Al hopping along the Cu/TiN coincidence interface (Cu(111) ∥ TiN(111), N-terminated), 4:3 surface unit cells, twist angle 30°, in-plane strain in TiN of -2.4% and -2.4% / GGA-PBEsol (remark: the same calculation in r2SCAN missed its lab check; an idealized interface) / energy of the substitutional Al above the most stable state of Al there: 0.00 eV / energy of the pair of substitutional Al and a vacancy on Cu sites above the most stable state of Al there: 0.28 eV
aluminum grain-boundary diffusion along the CSL Σ5 (310)[001] symmetric tilt boundary in face-centred cubic copper / RPBE (remark: the same calculation in r2SCAN missed its lab check) / energy of the substitutional Al above the most stable state of Al there: 0.00 eV / energy of the pair of substitutional Al and a vacancy on Cu sites above the most stable state of Al there: 0.58 eV / energy of the Al interstitial or interstitialcy above the most stable state of Al there: 0.30 eV